First-principles data

We ran HSE06 hybrid DFT on carbon diselenide (CSe2) (P-3m1, no. 164) (remark: doubtful: it includes the strain energy of another functional's geometry) and found that its energy difference ΔE with respect to the R-3c phase is 880.6 meV/atom. When cementite-type nickel carbide is calculated with SevenNet-l3i5 (machine-learned potential), the energy difference ΔE with respect to the R-3c phase is 42.15 meV/atom. We ran rev-vdW-DF2 on alpha-nitrogen (N) (started as Pa-3) and found that its energy difference ΔE with respect to the R-3c phase is -1.17 meV/atom. We ran DFT-LDA on carbon dioxide (CO2) (P42/mnm, no. 136) (started as P41212) and found that its energy difference ΔE with respect to the R-3c phase is -3.38 meV/atom.